Simulation summary

Calculations on SnSbAsO6 (space group P312) with HISS yield an elastic modulus C13 of 67.10 GPa, an elastic modulus C33 of 136.0 GPa, an elastic modulus C44 of 36.30 GPa, a Voigt-Reuss-Hill Poisson ratio ν_VRH of 0.317, a speed of sound (longitudinal, polycrystalline) of 5.843 km s⁻¹ and a transverse sound velocity v_t of the polycrystalline aggregate of 3.024 km s⁻¹.
Calculations on Ge₂Si₃Sn₅ (space group R3m, no. 160) (at a pressure of 3 GPa) with GFN1-xTB (tight binding) yield an average volume per atom of 26.1 Å³/atom.
With r2SCAN, we obtain for RhB (rhodium boride) (space group P-6m2, no. 187) a phonon-limited in-plane resistivity ρ_ab at 300 K of 45.75 μΩ·cm, a phonon-induced electrical resistivity in the c direction at 300 K of 94.25 μΩ·cm, an EPC constant λ of 0.566 and an electron mean free path λ (300 K) of 4.452 nm.
With PBEsol, we obtain for intermetallic NbWMo₂ (space group P4/mmm, no. 123) an elastic modulus C13 of 162.6 GPa, an elastic modulus C33 of 476.0 GPa, an elastic modulus C44 of 100.1 GPa, an orientationally averaged unscreened plasma frequency of 7.824 eV, an ω_p (basal plane) of 7.840 eV and a Drude plasma energy ħω_p along the c axis of 7.792 eV.
With PBEsol+U, we obtain for tetragonal SrSnO3 (space group I4/mcm) a calculated band-gap energy of 1.57 eV. Experimentally, SrSnO3 (perovskite, Pnma) has an optical gap of 4.06 eV.
Calculations on ScSbSe3 (space group P21/m) with PET-OMat-S+D3(BJ) (machine-learned potential) yield an E_form of -0.98 eV/atom.
With r2SCAN+D4, we obtain for AsGa₄Sb₃ (space group Pmm2, no. 25) (at the lattice parameters of In₄AsSb₃) a calculated band-gap energy of 0.00 eV. When unstrained GaAs0.25Sb0.75 (alloy, F-43m) is measured, the band gap is 0.68 eV (polycrystal, 300 K, optical).
Calculations on intermetallic TaIrCu₄ (space group F-43m, no. 216) with TM yield a density of electronic states g(E) within roughly 0.2 eV on either side of the Fermi level of 0.234 states/eV per atom.
With r2SCAN, we obtain for Hg3ZnSTe3 (space group R3m) (-1.2% biaxial strain in the (11-20) plane) a lattice constant c of 10.75 Å, a density ρ of 7.320 g/cm3, an average nearest-neighbor distance ⟨d_NN⟩ of 2.567 Å, a d_min(S–first shell) of 2.318 Å, a longest S–X distance (X = first-shell neighbor) of 2.928 Å and a lattice strain perpendicular to the (11-20) planes of 1.025 %.
With HSE06, we obtain for K2NiF4-type Ca₂O₄Si a calculated smallest direct gap of 6.952 eV.
Calculations on LiNbO3-type ZnTiO3 (space group R3c) (-4.5% uniaxial strain along [0001], other dimensions held) with PBEsol yield a calculated smallest direct gap of 2.940 eV. As measured, unstrained ZnTiO3 (R-3) has a band gap of 3.1 eV.
With r2SCAN, we obtain for intermetallic SrRhAl₆ (space group P4/mmm, no. 123) a cell length a of 4.293 Å, a lattice constant c of 8.563 Å, a density ρ of 3.709 g/cm3 and an average nearest-neighbor distance ⟨d_NN⟩ of 2.645 Å.
With PBEsol, we obtain for Li₄TiSnN₄ (lithium titanium tin nitride) (space group C2/m, no. 12) a transverse sound velocity v_t of the polycrystalline aggregate of 4.766 km s⁻¹ and a Debye temperature from elastic constants of 742.0 K.
With PET-OMAD-S (machine-learned potential), we obtain for SrPdSb (strontium palladium antimonide) (space group P6₃/mmc, no. 194) an elastic modulus C44 of 23.04 GPa, a Voigt-Reuss-Hill Poisson ratio ν_VRH of 0.345, a speed of sound (longitudinal, polycrystalline) of 3.557 km s⁻¹, a transverse sound velocity v_t of the polycrystalline aggregate of 1.730 km s⁻¹ and a Debye temperature from elastic constants of 193.9 K.
With DD-r2SCANH, we obtain for MgCdZnS₃ (magnesium cadmium zinc sulfide) (space group Cm, no. 8) a calculated smallest direct gap of 3.850 eV.
Calculations on Al₄BGa₃N₈ (space group P3m1, no. 156) with DD-PBE0 yield a calculated smallest direct gap of 4.814 eV.
Calculations on β-RuP4 (space group P-1) with PBEsol yield a calculated band-gap energy of 1.04 eV. In the lab, it shows a band gap of 0.64 eV (h, triclinic, powder, 400 to 550 K, thermal gap, twice the resistivity activation energy, resistivity vs temperature).
With PBEsol, we obtain for KBaHf2O6 (space group Fm-3m) a density of electronic states g(E) within roughly 0.2 eV on either side of the Fermi level of 0.644 states/eV per atom.
Calculations on CaAl2B2O7 (space group R32) with PET-MAD-S 1.6 (machine-learned potential) yield an arithmetic mean of the Voigt and Reuss shear moduli of 34.33 GPa, an aggregate Young's modulus Y (VRH) of 92.80 GPa, an elastic modulus C11 of 195.1 GPa, an elastic modulus C12 of 64.82 GPa, an elastic modulus C13 of 61.85 GPa and an elastic modulus C33 of 172.5 GPa.
With r2SCAN, we obtain for MgInAlS₄ (magnesium indium aluminum sulfide) (space group I-4, no. 82) (remark: doubtful) a hole effective mass m_h* harmonically averaged over directions of 1.684 m₀.
Calculations on intermetallic Fe₂Ni₂Al (space group R-3m, no. 166) with PET-OMat-S (machine-learned potential) (remark: without LO-TO splitting) yield a highest phonon wavenumber at q = 0 (without LO–TO splitting) of 334 cm^-1.
With PBEsol+DMFT, we obtain for intermetallic Zr₂Co (space group I4/mcm, no. 140) a largest persistent d-electron local moment in the paramagnet of 0.170 μB, a max. instantaneous d moment of 1.443 μB and a m*/m_band of 1.131.
Calculations on InAlSb2 (space group P-4m2) (+2% biaxial strain in the (001) plane) with PET-OMAD-S (machine-learned potential) yield an average volume per atom of 32.3 Å³/atom.
Calculations on AlB₂Ga₂Sb₅ (space group R3m, no. 160) with HSE06 yield an average volume per atom of 24.4 Å³/atom.
Calculations on As₃GaIn₄Sb₂ (space group R3m, no. 160) (at a pressure of 3 GPa) with r2SCAN yield a softest optical mode frequency at q = 0 (negative if unstable) of 25.84 cm^-1.
With HSE06, we obtain for BiGaGe₂Te₅ (space group Cm, no. 8) (at the lattice parameters of Ge₂BiSbTe₅) a calculated smallest direct gap of 0.762 eV.
Calculations on CdPb₃SSe₃ (space group Imm2, no. 44) (+0.5% (001) biaxial strain) with rVV10 yield an average volume per atom of 28.4 Å³/atom.
With MACE-MPA-0 (machine-learned potential), we obtain for intermetallic YMn₂Cu (space group R3m, no. 160) an average volume per atom of 17.7 Å³/atom.
Calculations on Cr5S4 (space group I4/m) with PET-OMat-S (machine-learned potential) (remark: not the ground state) yield a K_0 of 64 GPa.
Calculations on Al₂BP₃ (space group P3m1, no. 156) (at a pressure of 1.5 GPa) with TASK yield a calculated smallest direct gap of 1.972 eV.
Calculations on chalcostibite CuS₂Sb (uniaxially strained by +1.2% along [100]) with r2SCAN+D3(BJ) yield a calculated band-gap energy of 0.95 eV. In experiments on unstrained CuS2Sb (Pnma), the band gap is 1.5 eV (approximate).
Calculations on cubic CaGeO3 perovskite (space group Pm-3m) with r2SCAN50 yield a calculated smallest direct gap of 8.245 eV.